First-principles data

Crystal & Space group & Functional & Result \\
\hline
tetragonal Mg2FeZnGe2 & P4/nmm & DFT (r2SCAN) & average volume per atom 17.1 Å3/atom \\
rhombohedral Li2MgTi3Sb2Te3 & R3m & DFT (r2SCAN) & ρ 5.22 g/cm^3; signed distance to the hull of all other phases (positive above) 101 meV/atom; cohesive energy per atom 3.58 eV per atom; density of states at the Fermi energy 0.11 per eV per atom \\